* molybdenum in Im-3m, silicon atoms randomly occupying molybdenum lattice sites, 12.0 for every 100 atomic sites of the perfect crystal: r2SCAN on PBEsol geometries rough share of the projected density of states at the Fermi level (on Mo) 99 %, rough share of the projected density of states at the Fermi level (on Si) 1 %
* low-density non-crystalline InGaZnO4 (mass density 4.75 g/cm³), O atom (neighbours Zn at 1.96 Å (which has 3 O), In at 2.09 Å (5 O), In at 2.12 Å (5 O); 3.19 Å from the defect) at interstitial H (charge -1; as H on metal; nearest metals Zn at 1.6 Å, Zn at 1.7 Å, Ga at 3.7 Å, In at 3.8 Å and Zn at 3.9 Å): LAK ΔSCF on r2SCAN geometries (remark: not checked against measurements; a learned potential made the glass; usually not the lowest form at this charge; includes a lasting rearrangement of the glass; without the cell's charged background, about 0.2 eV higher per unit of positive charge) core-level O 1s binding-energy shift (relative to its element's mean in the defect-free film) -0.95 eV
* P42/mnm SnO2 containing 8.6×10²⁰ Zr atoms/cm³ in place of 3.12% of the Sn atoms, periodic dopants in charge state q = 0, undoped lattice parameters from r2SCAN, w/o SOC: r2SCAN (remark: not checked against measurements) mean energy of the Zr d level in the conduction band (above the valence band edge) 4.46 eV, bottom of the Zr d level in the conduction band (above the valence band edge) 4.31 eV, top of the Zr d level in the conduction band (above the valence band edge) 4.90 eV, filling of the Zr d level in the conduction band 0.0 %, share on Zr of the Zr d level in the conduction band 53 %
* aqueous cleavage of the Ge-Ge bond of GeH2(GeH3)-GeH3 (a cluster model of germanium) by HF with HCl, adduct-free direct pathway, 1 M etchant as a preformed complex, 3 added explicit waters: ωB97M-V/SMD//B3LYP-D4 (remark: this method missed its lab check; ωB97M-V's barriers for Ge and SiGe are far above those from measured etch rates) Gibbs energy barrier at 25 °C (largest rise from the reactants or any minimum reached first) 162.7 kJ/mol, log10 of the Eyring rate per bond in s⁻¹ (25 °C, 1 mol/L of preassociated etchant) -15.7
* an extra K atom in organosilicate glass (SiCOH) with two methyl groups to three Si, charge +1, mean over cells' lowest sites: r2SCAN (remark: this method missed its lab check; the glass is a bond-switching model) distance from K to its nearest atom 2.73 Å
* aqueous conversion of [Ru(C2H7O7P2)(H2O)5]²⁺ (octahedral, doublet, ligand bound by 1 phosphoryl O, protonated at alcohol O and phosphoryl O ×3) to [Ru(C2H7O7P2)(H2O)4]²⁺ (octahedral, doublet, ligand bound by 2 phosphoryl O, protonated at alcohol O and phosphoryl O ×3), balanced by liquid water; ligand, in any protonation state: 1-hydroxyethane-1,1-diphosphonate: LC-ωPBE-D3(BJ)/SMD//B3LYP-D4 with no outer waters (remark: not checked against measurements) standard Gibbs energy change at 25 °C -8.2 kJ/mol
* Cu(111) surface carrying 6.1 adsorbed fluorine atoms per nm², with no termination before adsorption, reaction 1/2 F2(g) → F(surface), 0.66 nm^2 surface supercell: rev-vdW-DF2//r2SCAN+rVV10 (remark: r2SCAN+rVV10 missed its lab check) mean reaction energy (from zero up to this coverage) -2.80 eV, mean reaction energy (from 4.6 per nm² up to this coverage) -2.81 eV
* gas-phase dissociative ionization e⁻ + AlMe3(OMe2) → AlMe2(OMe2)⁺ + CH3 + 2 e⁻: ωB97M-V//ωB97X-D3(BJ) (remark: not checked against measurements) thermochemical threshold energy at 0 K 8.33 eV